amorphous-phase Ta<sub>3</sub>N<sub>5</sub>, one N2 molecule, static geometry at the minimum-energy site of one simulation cell, centre 2.44 Å from the closest atom of the guest-free glass, closest contact N···Ta = 2.23 Å by r2SCAN+rVV10 (remark: a learned potential made the glass; bonds of the glass change; for the intact gas, which may also react with the glass) -> Bader charge of the molecule -0.28 e, bond length in the molecule 1.120 Å, largest displacement of an atom of the glass 0.61 Å, strain energy of the glass 0.69 eV
amorphous-phase SnO<sub>2</sub>, one N2 molecule, static geometry at the minimum-energy site of one simulation cell, centre 2.63 Å from the closest atom of the guest-free glass, closest contact N···O = 2.61 Å by r2SCAN+rVV10 (remark: a learned potential made the glass; for the intact gas, which may also react with the glass) -> Bader charge of the molecule -0.04 e, bond length in the molecule 1.113 Å, largest displacement of an atom of the glass 0.11 Å, strain energy of the glass 0.06 eV
amorphous-phase Hf<sub>2</sub>Si<sub>2</sub>O<sub>5</sub>N<sub>2</sub>, one triplet O2 molecule, energetically preferred site in one glass model, centered 2.46 Å from the nearest atom of the unperturbed network, closest approach O–O at 2.52 Å, guest at rest by r2SCAN+rVV10 (remark: a learned potential made the glass; the search can miss sites where the gas takes an electron or reacts) -> Bader charge of the molecule -0.15 e, share of the free molecule's spin that stays on it 0.93, bond length in the molecule 1.229 Å, largest displacement of an atom of the glass 0.18 Å, strain energy of the glass 0.17 eV
amorphous GeSe2, one H2O molecule, at one cell's lowest site, centred 3.08 Å from the nearest atom of the undisturbed glass, closest contact H to Se 2.54 Å, at rest by r2SCAN+rVV10 (remark: a learned potential made the glass) -> Bader charge of the molecule -0.06 e, longest bond length in the molecule 0.973 Å, largest displacement of an atom of the glass 0.11 Å, strain energy of the glass 0.03 eV
amorphous-phase Nb<sub>2</sub>O<sub>5</sub>, one triplet O2 molecule, energetically preferred site in one glass model, centered 2.36 Å from the nearest atom of the unperturbed network, closest approach O–O at 2.69 Å, guest at rest by r2SCAN+rVV10 (remark: a learned potential made the glass; the search can miss sites where the gas takes an electron or reacts) -> Bader charge of the molecule -0.04 e, share of the free molecule's spin that stays on it 0.97, bond length in the molecule 1.223 Å, largest displacement of an atom of the glass 0.27 Å, strain energy of the glass 0.09 eV
amorphous-phase La<sub>2</sub>Si<sub>2</sub>O<sub>7</sub>, one N2 molecule, at the saddle point of the hop through one cell's limiting aperture, centered 1.74 Å from the closest atom of the undeformed glass, nearest contact N–O 2.43 Å by r2SCAN+rVV10 (remark: a learned potential made the glass; bonds of the glass change; what the saddle joins is unconfirmed; a lower path may be missing; the top is approximate, as no saddle converged) -> Bader charge of the molecule -0.11 e, bond length in the molecule 1.114 Å, largest displacement of an atom of the glass 1.30 Å, strain energy of the glass 1.39 eV
non-crystalline SiO<sub>2</sub> of normal mass density from a bond-switching simulation, one HF molecule, at one cell's bottleneck, in a ring of 7 Si and 7 O atoms, centred 2.38 Å from the nearest atom of the undisturbed glass, closest contact H to O 1.57 Å, at the transition state by r2SCAN+rVV10 (remark: the glass is a bond-switching model) -> Bader charge of the molecule -0.05 e, bond length in the molecule 0.952 Å, largest displacement of an atom of the glass 0.17 Å, strain energy of the glass 0.14 eV
amorphous GeS2, one triplet O2 molecule, at one cell's bottleneck, centred 2.51 Å from the nearest atom of the undisturbed glass, closest contact O to S 3.06 Å, at the transition state by r2SCAN+rVV10 (remark: a learned potential made the glass; the search can miss sites where the gas takes an electron or reacts) -> Bader charge of the molecule -0.06 e, share of the free molecule's spin that stays on it 0.98, bond length in the molecule 1.226 Å, largest displacement of an atom of the glass 0.62 Å, strain energy of the glass 0.26 eV
amorphous Sc2O3, one H2 molecule, at one cell's lowest site, centred 2.07 Å from the nearest atom of the undisturbed glass, closest contact H to O 1.84 Å, at rest by r2SCAN+rVV10 (remark: a learned potential made the glass; for the intact gas, which may also react with the glass) -> Bader charge of the molecule -0.03 e, bond length in the molecule 0.763 Å, largest displacement of an atom of the glass 0.17 Å, strain energy of the glass 0.07 eV
porous organosilicate glass (SiCOH) with two methyl groups to three Si (modelled as Si27C18O45H54), one NO molecule, at one cell's bottleneck, centred 2.99 Å from the nearest atom of the undisturbed glass, closest contact N to H 2.86 Å, at the transition state by r2SCAN+rVV10 (remark: the glass is a bond-switching model; the search can miss sites where the gas takes an electron or reacts; a lower path may be missing; the top is approximate, as no saddle converged) -> Bader charge of the molecule 0.00 e, share of the free molecule's spin that stays on it 0.99, bond length in the molecule 1.165 Å, largest displacement of an atom of the glass 0.08 Å, strain energy of the glass 0.00 eV
amorphous In2O3, one H2 molecule, at one cell's bottleneck, in a ring of 3 In and 3 O atoms, centred 1.84 Å from the nearest atom of the undisturbed glass, closest contact H to O 1.87 Å, at the transition state by r2SCAN+rVV10 (remark: a learned potential made the glass; for the intact gas, which may also react with the glass; a lower path may be missing) -> Bader charge of the molecule 0.02 e, bond length in the molecule 0.755 Å, largest displacement of an atom of the glass 0.27 Å, strain energy of the glass 0.55 eV
amorphous-phase Y<sub>2</sub>Si<sub>2</sub>O<sub>7</sub>, one N2 molecule, static geometry at the minimum-energy site of one simulation cell, centre 2.34 Å from the closest atom of the guest-free glass, closest contact N···O = 2.45 Å by r2SCAN+rVV10 (remark: a learned potential made the glass) -> Bader charge of the molecule -0.08 e, bond length in the molecule 1.112 Å, largest displacement of an atom of the glass 0.31 Å, strain energy of the glass 0.27 eV